First-principles data

Within vdW-DF, CuSn₄ (space group Ccce) is found to have a formation energy of 0.13 eV per atom.

Within MACE-MPA-0 (machine-learned potential), Nb2SiC (space group P4/mmm) (+2% biaxial strain in the (001) plane, other dimensions held) is found to have an E(ε) − E(0) of 17.80 meV atom⁻¹ and an avg. in-plane stress (+ = tension) of 9.592 GPa.